Calculated properties

With r²SCAN, we obtain for tetragonal Ba5Y (P4/mmm, tetragonal) a Ba 5d PDOS at EF (states/eV/Ba atom) of 0.75 and an Y 4d PDOS at EF (states/eV/Y atom) of 1.19.

With r²SCAN+rVV10, we obtain for trigonal Br6Na3Sc (P-31c, trigonal) a modulus of rigidity of 7.7 GPa, a Young's modulus of elasticity of 20.4 GPa, a Poisson ratio of 0.33, a density ρ of 3.40 g/cm^3, a bulk modulus −V(∂P/∂V) of 19.8 GPa and an AU of 0.19.

With r²SCAN, we obtain for rhombohedral Nd4S12Si3 (R3c, rhombohedral) an elastic constant C11 of 80.9 GPa, an elastic constant C12 of 53.3 GPa, an elastic constant C13 of 40.1 GPa, an elastic constant C33 of 110 GPa, an elastic constant C44 of 25.0 GPa and an elastic constant C14 of 5.3 GPa.

Calculations on triclinic sodium orthogermanate (P-1, triclinic) with r²SCAN yield an electron m* at 27° relative to [11−1] of 0.44 m_e and an electron effective mass perpendicular to that direction of 0.43 m_e.

Calculations on triclinic IrRh5Ta4 (P-1, triclinic) with r²SCAN yield a DOS at EF with SOC of 0.71 per eV per atom and a cohesive energy per atom with spin-orbit coupling (SOC) of 6.86 eV atom⁻¹.

Calculations on hexagonal CaCu2In3 (P6/mmm, hexagonal) with r²SCAN yield a (ρλ)_max (worst transport axis) of 15.7 ×10⁻¹⁶ Ω m².

With HSE, we obtain for orthorhombic CaCuScTe3 (Pnma, orthorhombic) a calculated direct band gap of 0.99 eV, a calculated E_gap with SO coupling of 0.80 eV and a calculated direct band gap with SOC of 0.80 eV.

With r²SCAN+rVV10, we obtain for C6H4IN3 (P21/c) an electric field gradient (EFG) Vzz at iodine nuclei of 127 ×10²¹ V/m², an iodine electric field gradient (EFG) asymmetry parameter of 0.08, an unsigned quadrupole coupling constant (QCC) of I of 2106 MHz and a highest zero-field quadrupole resonance frequency of the I nuclei of 631 MHz.